pentlandite nonacobalt octasulfide, (110) surface plane / DFT (r2SCAN) / work function 4.40 eV
Sr2TiRuO6 (P4/mmm), (113) surface / DFT (r2SCAN) / work function 4.54 eV
cubic Mn-Cu-Ag compound MnCu2Ag (Fm-3m, no. 225), (110) surface plane / DFT (r2SCAN) / work function 4.43 eV
orthorhombic Au-Ga compound AuGa (Pnma, no. 62), (110) surface plane / DFT (LDA) / work function 4.68 eV
orthorhombic Ni-Zn-Al compound Ni4ZnAl3 (Pmmm, no. 47), (112) surface plane, without spin polarization / DFT (r2SCAN) / work function 4.86 eV
orthorhombic Ta-V-Mo compound TaVMo (Imma, no. 74), (001) surface plane / DFT (r2SCAN) / work function 3.94 eV
cubic Ti-Co-Ni compound Ti2CoNi (Fm-3m, no. 225), (331) surface plane / DFT (r2SCAN) / work function 3.82 eV
Heusler Co2MnSn, (311) surface plane / DFT-PBEsol / work function 4.25 eV